Calculations on AlGaMn6 (Cmmm) (+2.4% biaxial strain in the (001) plane) with PET-OMat-S (machine-learned potential) yield a volume of 12.8 Å³/atom.
Calculations on AlB2GaN4 (Pmm2) with LDA yield an electron effective mass of 0.57 m_e.